Simulation summary

According to PET-MAD-S 1.6 (machine-learned potential), GaBPSb in P3m1 has an elastic constant C44 of 44.26 GPa, a VRH Poisson's ratio of 0.222, an empirically predicted hardness H_V of 9.118 GPa, a v_L (polycrystal) of 5.781 km s⁻¹, a transverse acoustic velocity v_T in polycrystalline form of 3.457 km s⁻¹ and a Debye temperature (elastic) of 425.6 K.

At the LDA level, Ti2CGe MAX phase in P63/mmc (at 9 GPa) shows an atomic volume of 12.1 Å³ per atom.